Calculated properties

According to RPBE//r2SCAN+rVV10, the reaction O-H* + Si(OEt)4 → O-Si(OEt)3* + EtOH (first ligand exchange) on α-cristobalite SiO<sub>2</sub>(101) terminated by 4.9 non-geminal single silanol groups per nm² (1.63 nm² cell) (remark: r2SCAN+rVV10 missed its lab check on barriers) has a transition-state energy relative to the adsorbed state of 1.54 eV, a saddle-point energy relative to the separated reactants of 1.56 eV and a reverse barrier height with respect to the products in their adsorbed state of 1.64 eV.

According to RPBE//r2SCAN+rVV10, the etch step (*Si)3SiBr + HBr(g) → (*Si)2SiBr2 + *SiH (HBr breaking the Si-Si back bond) on slab of Si(111) whose top-layer atoms are each capped with one H (1.15 nm² cell) (remark: r2SCAN+rVV10 missed its lab check on barriers; a higher saddle may lie on the way; a lower path may exist; other bonds change too) has an intrinsic activation barrier (referenced to the adsorbed reactants) of 2.26 eV, a relative TS energy (separated reactants = 0) of 2.29 eV and an E<sub>a</sub>,rev (from an intermediate) of 1.56 eV.

At the HSE06-D3(BJ)//r2SCAN+rVV10 level, the etch step (*N)2(*NH)Si(NH2) + H2O(g) → (*N)2(*NH)Si(OH) + NH3(g) (H2O replacing NH2) on a-Si<sub>3</sub>N<sub>4</sub> surface model with 4.3 NH<sub>2</sub> sites and 4.3 NH sites per nm² (at the Si that starts bonded to N at 1.71, N at 1.71, N at 1.81 and N at 1.85 Å, whose 1.71 Å bond breaks, 1.16 nm² cell) (remark: r2SCAN+rVV10 missed its lab check on barriers; its edge-sharing tetrahedra may be unusually reactive; one patch of a glass that a learned potential made; one site of one small amorphous model; other bonds change too; the surface is metastable, as it has a lower form) shows an intrinsic activation barrier (referenced to the adsorbed reactants) of 1.41 eV, a relative TS energy (separated reactants = 0) of 0.99 eV and an E<sub>a</sub>,rev (from an intermediate) of 2.30 eV.

At the HSE06-D3(BJ)//r2SCAN+rVV10 with a CCSD(T) cluster correction level, the reaction SiH2Cl* + H* → SiH2* + HCl(g) (elimination from an adsorbed fragment; the group's Cl leaves with the other site's H) at two bonded surface atoms (Ge-SiH2Cl and Ge-H) on otherwise H-covered Si(110) (1.25 nm² cell) (remark: not checked against measurements; no saddle was found; the path's product lies well above the lowest) shows a barrier height of 3.08 eV.

At the ωB97M-V//r2SCAN+rVV10 with a CCSD(T) cluster correction level, the reaction SiH2Cl2(g) + H* → SiH2Cl* + HCl(g) (exchange with a surface group; the two bonds swap partners) at a surface Si atom on hydrogen-covered 4H-SiC(0001) (0.98 nm² cell) (remark: not checked against measurements) shows a transition-state energy relative to the adsorbed state of 3.35 eV, a saddle-point energy relative to the separated reactants of 3.10 eV, a reverse barrier height with respect to the products in their adsorbed state of 2.28 eV and an energetic span of the reaction path, desorption included (largest rise from any state to a later one) of 3.35 eV.